Simulation summary

With GGA-PBEsol, we obtain for TiIrPtNi [Pmmm] a density of electronic states g(E) within roughly 0.2 eV on either side of the Fermi level of 0.760 states/eV per atom, a Fermi-surface average of v$_F$ of 2.887 10⁵ m/s, a VRH shear modulus G of 138.6 GPa, a VRH Young's modulus of 354.7 GPa, a Hill-averaged Poisson ratio of 0.279 and a longitudinal wave speed c$_L$ in a polycrystal of 5.447 km s⁻¹.

Calculations on Ta2Ru [P-3m1] with r2SCAN-L yield a density of electronic states g(E) within roughly 0.2 eV on either side of the Fermi level of 0.383 states/eV per atom.

Calculations on ZnLaYAl [F-43m] with SCAN yield a density of electronic states g(E) within roughly 0.2 eV on either side of the Fermi level of 0.731 states/eV per atom and a Fermi-surface average of v$_F$ of 3.401 10⁵ m/s.

With GGA-PBEsol, we obtain for CGe [I2$_1$2$_1$2$_1$] a density of electronic states g(E) within roughly 0.2 eV on either side of the Fermi level of 0.050 states/eV per atom.